{"formula": "Al3B4N6As", "sg": "R3m, No. 160", "case": "+1.6% biaxial (0001) strain at constant perpendicular cell length", "xc": "MS-PBEl", "D(E) averaged from about 0.4 eV below to about 0.4 eV above EF [states/eV per atom]": 0.051, "strain energy per atom [meV per atom]": 6.556, "mean in-plane stress σ∥ (positive = tensile) [GPa]": 7.655}
{"formula": "ordered Pt3Al0.5In0.5", "sg": "P4/mmm, No. 123", "case": "P4/mmm ordering, 33% unlike pairs", "xc": "PBEsol", "D(E) averaged from about 0.4 eV below to about 0.4 eV above EF [states/eV per atom]": 0.621, "E − E(Fm-3m ordering) [meV per atom]": -22.24}
{"formula": "Sc3IrCuNiAl3", "sg": "P-62m, No. 189", "xc": "PBEsol", "D(E) averaged from about 0.4 eV below to about 0.4 eV above EF [states/eV per atom]": 0.830}
{"formula": "MnPt9Au2", "sg": "P4/mmm, No. 123", "case": "(100) plane strained biaxially by +1.5%", "xc": "PBEsol", "D(E) averaged from about 0.4 eV below to about 0.4 eV above EF [states/eV per atom]": 0.992, "spin polarization near EF [%]": 7.69, "largest on-site spin moment [μB]": 3.683, "strain energy per atom [meV per atom]": 4.549, "mean in-plane stress σ∥ (positive = tensile) [GPa]": 3.147}
{"formula": "Ru3GaGe2", "sg": "P6/mmm, No. 191", "case": "P6/mmm ordering, 60% unlike pairs", "xc": "HSEsol", "D(E) averaged from about 0.4 eV below to about 0.4 eV above EF [states/eV per atom]": 0.585}
{"formula": "VMnSe5", "sg": "P2_1/m, No. 11", "case": "using the NbMnSe5 cell parameters", "xc": "HSE06", "D(E) averaged from about 0.4 eV below to about 0.4 eV above EF [states/eV per atom]": 0.181, "spin polarization near EF [%]": 88.01, "largest on-site spin moment [μB]": 3.781}
{"formula": "Ge3Sc2Se3Te3", "sg": "R3m, No. 160", "case": "(0001) plane strained biaxially by +3.6%", "xc": "TM", "D(E) averaged from about 0.4 eV below to about 0.4 eV above EF [states/eV per atom]": 0.279}
{"formula": "Sc9Al3O2", "sg": "P-3m1", "xc": "rMS-RPBEl", "remark": "doubtful: the average over energy may be far from the value at the Fermi level itself, and can even change the other way", "D(E) averaged from about 0.4 eV below to about 0.4 eV above EF [states/eV per atom]": 0.853}
{"formula": "In2AlSe4", "sg": "P-421m", "xc": "MS-PBEl", "D(E) averaged from about 0.4 eV below to about 0.4 eV above EF [states/eV per atom]": 0.310, "E − E(I-42m ordering) [meV per atom]": 49.97}
{"formula": "W3ZrS7Te", "sg": "P3m1", "case": "+1.6% biaxial strain in the (0001) plane", "xc": "LDA", "D(E) averaged from about 0.4 eV below to about 0.4 eV above EF [states/eV per atom]": 0.174}
{"formula": "CsV2S2O", "sg": "P4/mmm, No. 123", "xc": "r²SCAN+SOC", "D(E) averaged from about 0.4 eV below to about 0.4 eV above EF [states/eV per atom]": 0.303, "largest on-site spin moment [μB]": 2.004, "largest magnitude of the atomic orbital moment μL [μB]": 0.015}
{"formula": "ordered In0.625Ga0.375As", "sg": "C2/m, No. 12", "xc": "r²SCAN+rVV10", "remark": "doubtful", "D(E) averaged from about 0.4 eV below to about 0.4 eV above EF [states/eV per atom]": 0.458}
{"formula": "Co4Pd5PtNi2", "sg": "P1, No. 1", "case": "P1 ordering, 40% unlike pairs", "xc": "HISS", "remark": "doubtful: the cells may be in different spin or electronic states, so their differences needn't come from the stated change", "D(E) averaged from about 0.4 eV below to about 0.4 eV above EF [states/eV per atom]": 0.274, "spin polarization near EF [%]": -21.04, "largest on-site spin moment [μB]": 2.438}
{"formula": "ZnIrBr6", "sg": "P3, No. 143", "xc": "r2SCAN", "D(E) averaged from about 0.4 eV below to about 0.4 eV above EF [states/eV per atom]": 0.629}
{"formula": "Ni2Pd2Au3In2", "sg": "P-1, No. 2", "case": "P-1 ordering, 57% unlike pairs", "xc": "vdW-DF", "D(E) averaged from about 0.4 eV below to about 0.4 eV above EF [states/eV per atom]": 0.519}
{"formula": "MgCdCu3Al", "sg": "P6_3mc, No. 186", "xc": "PBEsol", "D(E) averaged from about 0.4 eV below to about 0.4 eV above EF [states/eV per atom]": 0.202}
{"formula": "Ca2In", "sg": "Pnma, No. 62", "xc": "optB88-vdW", "D(E) averaged from about 0.4 eV below to about 0.4 eV above EF [states/eV per atom]": 0.812}
{"formula": "epsilon-Co", "sg": "P4_132, No. 213", "xc": "r2SCAN", "D(E) averaged from about 0.4 eV below to about 0.4 eV above EF [states/eV per atom]": 0.910, "spin polarization near EF [%]": -71.78, "largest on-site spin moment [μB]": 1.867, "experimental value": "Co (phase not stated): ordered moment 1.71 μB (for Co, net of 3d and 4s parts, neutron diffraction)"}
{"formula": "RuSn4", "sg": "P3_121, No. 152", "xc": "BEEF-vdW", "D(E) averaged from about 0.4 eV below to about 0.4 eV above EF [states/eV per atom]": 0.516}
{"formula": "PdPt3Si4", "sg": "P-1, No. 2", "case": "-3% axial strain in the [100] direction", "xc": "AM05", "D(E) averaged from about 0.4 eV below to about 0.4 eV above EF [states/eV per atom]": 0.255}
{"formula": "Ti2CrPt9", "sg": "P4/mmm, No. 123", "case": "(110) plane strained biaxially by -3%", "xc": "r2SCAN", "D(E) averaged from about 0.4 eV below to about 0.4 eV above EF [states/eV per atom]": 0.600, "spin polarization near EF [%]": 38.36, "largest on-site spin moment [μB]": 3.393}
{"formula": "Sn5S6Te4", "sg": "P3m1", "case": "-0.8% biaxial strain in the (0001) plane", "xc": "r²SCAN+D3(BJ)", "D(E) averaged from about 0.4 eV below to about 0.4 eV above EF [states/eV per atom]": 0.263, "mean in-plane stress σ∥ (positive = tensile) [GPa]": -0.919}
{"formula": "ZrTa2Fe3", "sg": "P4/mmm, No. 123", "case": "spin-polarized, FM", "xc": "BEEF-vdW", "D(E) averaged from about 0.4 eV below to about 0.4 eV above EF [states/eV per atom]": 0.793, "spin polarization near EF [%]": 49.26, "largest on-site spin moment [μB]": 1.034}
{"formula": "Pt5Ni3", "sg": "P4/mmm, No. 123", "case": "spin-polarized, FM", "xc": "vdW-DF2", "D(E) averaged from about 0.4 eV below to about 0.4 eV above EF [states/eV per atom]": 1.440, "spin polarization near EF [%]": -24.53, "largest on-site spin moment [μB]": 0.694}
{"formula": "Mo2ZnO4", "sg": "Fd-3m", "case": "-0.75% uniaxial strain along [110]", "xc": "PBEsol", "D(E) averaged from about 0.4 eV below to about 0.4 eV above EF [states/eV per atom]": 0.490, "strain energy per atom [meV per atom]": 0.218, "uniaxial stress (+ tensile, − compressive) [GPa]": -0.772}
{"formula": "Au9In4", "sg": "P-43m", "case": "+3% biaxial strain in the (001) plane", "xc": "PBEsol", "D(E) averaged from about 0.4 eV below to about 0.4 eV above EF [states/eV per atom]": 0.265, "strain energy per atom [meV per atom]": 14.38, "mean in-plane stress σ∥ (positive = tensile) [GPa]": 3.348}
{"formula": "Ga2SbPAs2", "sg": "P3m1, No. 156", "xc": "PBEsol+D3", "D(E) averaged from about 0.4 eV below to about 0.4 eV above EF [states/eV per atom]": 0.261}
{"formula": "Mn5Ga2Pb", "sg": "I-4m2, No. 119", "xc": "HSE06", "remark": "not the ground state", "D(E) averaged from about 0.4 eV below to about 0.4 eV above EF [states/eV per atom]": 0.395, "largest on-site spin moment [μB]": 4.536}
{"formula": "Y6In3O2", "sg": "I4/mmm, No. 139", "case": "+2.4% biaxial (001) strain at constant perpendicular cell length", "xc": "r2SCAN", "D(E) averaged from about 0.4 eV below to about 0.4 eV above EF [states/eV per atom]": 0.479, "strain energy per atom [meV per atom]": 13.63, "mean in-plane stress σ∥ (positive = tensile) [GPa]": 3.510}
{"formula": "VTaS4", "sg": "P-1", "xc": "PBEsol", "remark": "doubtful: the average over energy may be far from the value at the Fermi level itself, and can even change the other way", "D(E) averaged from about 0.4 eV below to about 0.4 eV above EF [states/eV per atom]": 0.612}
{"formula": "Ta15Ru", "sg": "Pm-3m", "xc": "SG4", "D(E) averaged from about 0.4 eV below to about 0.4 eV above EF [states/eV per atom]": 1.152}
{"formula": "ZrB12", "sg": "Fm-3m, No. 225", "xc": "LDA", "D(E) averaged from about 0.4 eV below to about 0.4 eV above EF [states/eV per atom]": 0.099}